| compound | theory | remark | result |
|---|---|---|---|
| ML BiOBr/TaSe2 | r2SCAN+rVV10 with HSE06 band edges | this method failed a lab check: a barrier's change between two contacts, against spectra | p-type Schottky barrier height 2.393 eV |
| β-Al1.25In0.25Ga0.5O3–β-AlxIn1−xGaO3 (x = 0.75) heterointerface on a (001) β-Al1.25In0.25Ga0.5O3 substrate | a dielectric-dependent hybrid+SOC | this method failed a lab check: barrier for holes | ΔE_v (β-Al1.25In0.25Ga0.5O3 relative to β-Al0.75In0.25GaO3) -0.192 eV |